{"compound": "PbCd2SSe2", "space_group": "P-3m1", "method": "PET-MAD-S 1.6 (machine-learned potential)", "lowest ω_opt(Γ) (< 0 if imaginary) [cm-1]": 52.51}
{"compound": "ordered ZnS0.5Se0.5", "space_group": "Cm", "method": "DFT-LDA", "m_e* [mₑ]": 0.13}
{"compound": "gallium aluminum oxide (GaAlO3)", "space_group": "Cm", "system": "+1% uniaxial deformation along [010]", "method": "DFT (PBE)", "m_e* [mₑ]": 0.31}
{"compound": "ordered MgSi0.5Ge0.5N2", "space_group": "Pc", "system": "(010) biaxial strain, ε = +1.5%", "method": "DFT (PBEsol)", "volume per atom [Å³ per atom]": 11.4}
{"compound": "ordered Sn0.25Si0.75", "space_group": "P-3m1", "system": "(10-10) in-plane biaxial strain of -1.5%, no out-of-plane cell relaxation", "method": "DFT (PBEsol)", "remark": "without LO-TO splitting", "maximum zone-center phonon frequency (no LO-TO splitting) [cm-1]": 486}
{"compound": "anti-K2NiF4-type Ca4P2O", "system": "lattice parameters set to Ca4As2O values", "method": "DFT (PBEsol)", "Hill shear modulus [GPa]": 42.20, "aggregate Young's modulus Y (VRH) [GPa]": 100.6, "stiffness matrix element C11 [GPa]": 128.4, "stiffness matrix element C12 [GPa]": 16.06, "stiffness matrix element C13 [GPa]": 24.60}
{"compound": "MoReSe4", "space_group": "P-6m2", "method": "DFT (PBEsol)", "remark": "doubtful: it includes the strain energy of another functional's geometry", "formation energy per atom [eV per atom]": -0.36}
{"compound": "cubic cesium antimonide", "system": "-3% uniaxial deformation along [110], cell otherwise fixed", "method": "DFT (r2SCAN)", "remark": "doubtful", "m_h* (harmonic average over directions) [mₑ]": 0.764}